DFT results

Ga4Al4Te3SeS4 (P3m1), -4.5% uniaxial strain along [11-20], other dimensions held
functional: PBEsol0
calculated direct gap E$_g$,dir: 1.631 eV

In$_3$BN$_2$P$_2$ (P3m1, trigonal)
functional: r2SCAN meta-GGA
volume per atom: 17.1 Å³/atom